| Formula | Space group | Functional | Result |
|---|---|---|---|
| Cs2ScLuS4 | P-3m1 | r²SCAN+D3(BJ)-ATM | average volume per atom 26.5 Å3/atom |
| NaAgTe | F-43m | DFT (PBEsol) | lowest Γ-point phonon frequency excluding acoustic modes (imaginary reported as negative) 76.75 cm^-1 |